DFT results

compound, space group, functional, elastic constant (C11) [GPa], elastic constant (C12) [GPa], elastic constant (C13) [GPa], elastic constant (C33) [GPa], elastic constant (C44) [GPa], elastic constant (C66) [GPa]
In₂IrO₆, P4₂/mnm, r²SCAN, 218, 175, 144, 346, 63.9, 132